We ran rev-vdW-DF2 on the reaction Ni(CH2CHCH2)(Cp)* → Ni(Cp)* + CH2CHCH2* on Ni-terminated δ-Ni2Si(100) (axes b < a < c) precovered with 1.9 CH2CHCH2 per nm² (1.05 nm² cell) (remark: this method missed its lab check on clean surfaces' barriers; the layer rearranges into a higher form than its reference, and a lower one may exist; no saddle was found on the path; it binds differently on the clean surface; the clean surface's value is doubtful) and found that its difference in the proposed energy profile's maximum, precovered minus clean surface, with the gas phase as energy zero is 1.65 eV.
We ran DFT-HSE06 on an iridium-for-gallium substitution (Ir_Ga) in wurtzite GaN (lowest-energy configuration for each charge state) (remark: not checked against measurements) and found that its lowest eigenvalue of the elastic dipole tensor in charge state 0 (positive for lattice expansion) is 1.1 eV, its second-largest principal component of the elastic dipole tensor for charge state 0 (positive if the defect expands the lattice) is 7.1 eV and its elastic dipole tensor, max. principal value (q = 0, > 0 for expansion) is 9.1 eV.
When the first intermediate in the aqueous cleavage of the Si-P bond of SiH2(OH)-PH2 (a cluster model of phosphorus-doped silicon) by F⁻ with NH4⁺ (3 further explicit waters, etchant at 1 mol/L, its parts already together, associative path; at this point: adduct) is calculated with ωB97M-V/SMD//B3LYP-D4, the Wiberg bond index of the Si–P bond to the leaving group is 0.89, the intrinsic atomic orbital partial charge on the central silicon atom is 1.06 e, the leaving-phosphorus IAO charge is -0.22 e and the Wiberg index of the Si–F bond just formed is 0.37.
We ran transition-state theory on RPBE//r²SCAN+rVV10 on the reaction SiH2Cl* → SiH2* + Cl* (decomposition of an adsorbed fragment; the group's Cl moves to a surface Si atom that is three or more bonds from its site, and its Si atom bonds to a surface Si atom that is two bonds from its site) at the two atoms of one dimer (Si-SiH2Cl and Si-Cl) on otherwise clean Si(001)-2×1 with one C atom replacing the atom at the nearest equivalent top site not bonded to the site (lateral cell area of 2.36 nm²) (remark: r2SCAN+rVV10 missed its lab check on barriers; a state with two lone dangling bonds may have a lower, spin-polarized form; the reference surface relaxed to a lower form) and found that its log10 k (k in s⁻¹) at 400 °C is 6.1, its log10 k (k in s⁻¹) at 600 °C is 7.5, its log10 k (k in s⁻¹) at 800 °C is 8.3 and its log10 k (k in s⁻¹) at 1000 °C is 8.9.
We ran transition-state theory on r²SCAN+rVV10 on the reaction N-H* + InMe3 → N-InMe2* + CH4 (first ligand exchange) on amorphous Si3N4 with 4.3 NH2 and 4.3 NH per nm² (lateral cell size 1.16 nm²) (remark: this method missed its lab check on barriers; its edge-sharing tetrahedra may be unusually reactive; one patch of a glass that a learned potential made) and found that its log10 of the pseudo-first-order rate constant (s⁻¹) for reaction of a free site with the gas at 1 Torr and 200 °C is 2.1, its log10 of the pseudo-first-order rate constant (s⁻¹) for reaction of a free site with the gas at 1 Torr and 300 °C is 1.8, its log10 of the pseudo-first-order rate constant (s⁻¹) for reaction of a free site with the gas at 1 Torr and 400 °C is 1.6, its log10 of the rate constant (s⁻¹) for reaction from the adsorbed state at 100 °C is -0.8, its log10 of the rate constant (s⁻¹) for reaction from the adsorbed state at 200 °C is 2.2 and its log10 of the rate constant (s⁻¹) for reaction from the adsorbed state at 300 °C is 4.1.
We ran r²SCAN+rVV10 on one Ar atom in Si-rich hydrogenated amorphous silicon nitride (a-SiN:H, 13 at.% H, Si₅₂N₅₆H₁₆ supercell) (most stable location in one simulation box, center-to-nearest-atom distance in undisturbed glass: 2.39 Å, shortest contact: Ar···H 2.58 Å) (remark: not checked against measurements; the glass is a bond-switching model) and found that its solution energy E_sol (gas-phase reference, negative = bound) is -0.09 eV and its ZPE term in the dissolution energy is 0.01 eV.
We ran DFT-r2SCAN on F-43m SiGe containing 3.7×10²⁰ cm⁻³ of Tl_Si defects (1.56% of Si sites) (ordered alloy, periodically repeated neutral dopants, lattice constants fixed at the undoped r2SCAN values) (remark: not checked against measurements) and found that its change in the Fermi level's distance below the VBM on including SOC (rigid bands of the undoped host holding as many holes) is 0.053 eV.
When P on Si's site with added H near the interface of nitrided SiO2 on the polar faces of 4H-SiC (nitrided SiO₂/4H-SiC interface 1 (Si face, (0001)), 3.3 Å into the 4H-SiC) is calculated with HISS (remark: one site in one model; the passivant doesn't stay bonded at the defect; not checked against measurements), the energy released on binding a free H atom, with the defect in charge state 0 both before and after is 2.35 eV and the BE w.r.t. free H atom (positive = bound, EF at 4H-SiC CB edge) is 2.06 eV.
When a phosphorus-for-oxygen substitution (P_O) in bixbyite In₂O₃ (charge +2, spin 1/2, about C1 symmetry, nucleus: In with 5 O at 2.11 to 2.23 Å and 1 P at 2.74 Å, 2.74 Å from the atom with the most spin) is calculated with DFT-HSE06 (remark: this charge is never the stable one), the CQ(¹¹⁵In) is 219 MHz, the asymmetry parameter of the electric-field-gradient (EFG) tensor is 0.12, the N↑ − N↓ in the atom's Voronoi cell is 0.045 electrons, the site-projected net spin of s character (PAW sphere) is 0.001 electrons, the local p-channel spin population (PAW-sphere projection) is 0.011 electrons and the integrated d spin density inside the atomic PAW sphere is 0.013 electrons.
We ran rev-vdW-DF2//r²SCAN+rVV10 on AlMeCl2 adsorbed on bare monoclinic HfO2(-111) (coverage 0.76 per nm², intact) (remark: not checked against measurements; counts from the monomer, though the vapour can be largely dimers) and found that its E_slab+ads − E_slab − E_ads,free is -3.01 eV.
When a surface O atom (bonded to Ga, and to C of the adsorbate; 0.4 Å above the adsorbate-free surface's top heavy atom) beside intact adsorbed hexafluoroacetylacetone (enol) on bare β-Ga2O3(010) (coverage 0.73 per nm²) is calculated with r²SCAN ΔSCF on r²SCAN+rVV10 geometries (remark: its lab check passed, but had no case like this; the surface is metastable, as it has a lower form; at best metastable, as a reacted form is lower; a bond of the surface opens), the O 1s core-level binding energy (CLBE, from the surface's pre-adsorption vacuum level, aligned to one measured peak) is 537.57 eV, the O 1s binding energy shift relative to the substrate peak is 1.23 eV, the initial-state contribution to the substrate-referenced oxygen 1s binding-energy shift is 0.86 eV and the final-state component of the O 1s CLS (referenced to the substrate line) is 0.37 eV.
When the band of the symmetric Mo-C stretch of C bonded to Mo and O (mixed with the skeletal bend at C bonded to Mo and O; one mode per cell) at the reacting site after the step Mo(CO)6 → Mo(CO)5* + CO* on bare Cu(111) (0.9 nm² cell) is calculated with DFT-PBEsol (remark: such values missed their lab check in r2SCAN+rVV10; the product may have lower forms), the harmonic vibrational frequency is 449 cm^-1.
When Au on Si's site in zinc-blende SiGe (F-43m) (an ordered alloy, net spin 1 μB at charge 0 and 0 μB at charge -1) is calculated with DFT-HSE06 (remark: the spin is unsure; from an extrapolated curve; such barriers missed their lab check, and real ones can be far lower), the classical hole trapping barrier from configuration-coordinate potential energy curves, defect charge -1 before capture is 0.43 eV.
We ran DFT-HSE06 on S on N's site next to Si on Al's site in wurtzite AlN (P63mc) (in its lowest form at each charge) (remark: the pair may not be bound; not checked against measurements) and found that its relaxation volume at charge +2, Fermi level at the top of the valence band is 9.7 Å³, its relaxation volume (charge state +2, electron reservoir at the CBM) is 23.7 Å³, its rate of change of the formation energy with equibiaxial tensile strain in (001), charge +2, Fermi level at the top of the valence band is 1 meV/%, its minimum ∂E_form/∂ε over orientations, uniaxial tension along [100] with lateral relaxation, charge state +2, Fermi level at Ev is -6 meV/% and its max ∂E_form/∂ε for [100] uniaxial stress, tension positive, maximum taken over orientations, charge state q = +2, εF = VBM is 13 meV/%.
We ran HSE06 (partly with r²SCAN force constants) + T-matrix and Boltzmann transport on an aluminum interstitial (Alᵢ) in argutite (GeO₂) (q = +3, defect density 1×10²⁰ cm⁻³, without phonon-carrier scattering, orientational average) (remark: the same calculation in r2SCAN missed its lab check on dopants that give free carriers; the defect's scattering is probably a little low) and found that its phonon heat conductivity at a temperature of 200 K is 45.9 W/mK, its phonon heat conductivity at a temperature of 400 K is 24.6 W/mK and its phonon heat conductivity at a temperature of 600 K is 17.3 W/mK.
When the complex formed by a titanium-for-zirconium substitution and a vacant oxygen site (Ti_Zr–Va_O) in monoclinic ZrO₂ (#14) (charge +1, spin 1/2, on the O site with 3 Zr at a mean 2.09 Å, about C1 symmetry, nucleus: Zr with 7 O at 2.07 to 2.31 Å, 3.34 Å from the atom with the most spin) is calculated with DFT-HSE06 (remark: hardly checked against measurements for such a metal; the isotropic part is numerically unsure by about 3 MHz; the isotropic part lacks core polarization), the ⁹¹Zr hyperfine interaction tensor eigenvalue closest to zero is -5.05 MHz, the ⁹¹Zr principal hyperfine coupling constant of intermediate magnitude is -5.74 MHz and the ⁹¹Zr principal hyperfine coupling constant of largest magnitude is -6.75 MHz.
When a C atom (in C2H5; bonded to 2 H and C, and to In of the surface) of the adsorbed product of the step ZnEt2 → ZnEt* + Et* on bare InP(110) (coverage 0.68 per nm²) is calculated with PBEsol ΔSCF on r²SCAN+rVV10 geometries (remark: its lab check passed, but had no case like this; the product may have lower forms), the C 1s core-level binding energy (CLBE, from the surface's pre-adsorption vacuum level, aligned to one measured peak) is 288.23 eV.
When an ordered monolayer of the carboxylic acid C5H10O2 (R-COOH → RCOO* + H*, R = butyl, H* on a surface anion) on uncovered (110) surface of TiO₂ with the rutile structure is calculated with r²SCAN+rVV10 on rev-vdW-DF2 geometries (remark: this kind of calculation missed its lab check; sensitive to the slab's thickness; at one density or more, not every molecule is bonded to the surface; at one density or more, protons moved, so the layer isn't quite the equation's product), the most stable coverage by energy per molecule (among 2.61, 3.49 and 5.23) is 2.61 molecules/nm².
We ran harmonic transition-state theory on optB88-vdW//rev-vdW-DF2 on *Mo(NH₃)Br → *Mo(HBr)(NH₂) on β-Mo₂N(001) (Mo/N termination) (remark: the same calculation in rev-vdW-DF2 missed its lab check on barriers; the path's real top is probably higher; only an estimate, as no saddle converged) and found that its log10 of the forward rate coefficient in s⁻¹ at 200 °C is -12.2, its log10 of the forward rate coefficient in s⁻¹ at 300 °C is -7.7, its log10 of the forward rate coefficient in s⁻¹ at 400 °C is -4.5 and its log10(k_rev/s⁻¹) at 300 °C is 5.0.
We ran dielectric-dependent range-separated hybrid r²SCAN on Co_B in free-standing monolayer h-BN and found that its stable charge state at midgap Fermi level is 0.00 e, its most positive stable charge state is 1 e and its stable charge state, min. is -1 e.
We ran r²SCAN+rVV10//rev-vdW-DF2 on the loss of one H atom from adsorbed CH₃C(O)₂CHC(CH₃)O to the Ir(100) surface, leaving CH₃C(O)₂CHC(CH₂)O* and H* (remark: not checked against measurements) and found that its ΔE_rxn (species adsorbed separately) is -0.85 eV.
When Ti_1 on Fe(100) is calculated with RPBE (remark: functionals disagree on its spin), the exchange-reaction energy with a surface atom is -0.353 eV.
We ran optB88-vdW//rev-vdW-DF2 on the reaction SiH3N(CH3)2* → N(CH3)2* + SiH3* on Si-terminated PtSi(011) (axes b < a < c) precovered with 5.1 F per nm² (lateral cell area: 1.58 nm²) (remark: the same calculation in rev-vdW-DF2 missed its lab check on clean surfaces' barriers; the surface itself rearranges; the layer rearranges into a higher form than its reference, and a lower one may exist; any barrier to entering the layer is left out) and found that its ETS − E(gas-phase reactant) is 0.06 eV.
When gaseous W(CO)3 (name: tricarbonyltungsten) is calculated with G0W0@ωB97X-D3(BJ)//ωB97X-D3(BJ) (remark: not checked against measurements), the ionization energy of occupied level 1, counted from the highest, degenerate levels grouped is 7.9 eV, the ionization energy of occupied level 2, counted from the highest, degenerate levels grouped is 8.2 eV, the ionization energy of occupied level 3, counted from the highest, degenerate levels grouped is 14.1 eV, the ionization energy of occupied level 4, counted from the highest, degenerate levels grouped is 14.7 eV, the ionization energy of occupied level 5, counted from the highest, degenerate levels grouped is 14.9 eV and the ionization energy of occupied level 6, counted from the highest, degenerate levels grouped is 15.3 eV.